## Mg3Pt2AuH3 [Pmmm]
DFT (r2SCAN) results
average volume per atom: 12 A^3/atom